First-principles data

interstitial H beneath the Si-terminated (10-11) surface of hexagonal MoSi₂ (H coverage 9.8 atoms/nm² (7 per cell), most weakly bound atom at its most stable site 2.15–4.3 Å below the surface, the rest staying adsorbed) was studied in r2SCAN+rVV10 on rescaled rev-vdW-DF2 geometries (remark: the same calculation in rev-vdW-DF2 missed its lab check on pure metals), where its energy difference ΔE with respect to H at the surface adsorption site equals 1.39 eV.